Calculated properties

| Compound | System | Theory | Remark | E_TS(covered) − E_TS(clean), both relative to the gas phase [eV] |
|---|---|---|---|---|
| elementary step NH3* → NH2* + H* on EtCp-covered Ru(0001) (1.3 EtCp nm⁻²) | 1.59 nm² cell | optB88-vdW//rev-vdW-DF2 | the same calculation in rev-vdW-DF2 missed its lab check on clean surfaces' barriers; the clean surface's cell may differ in width | 0.18 |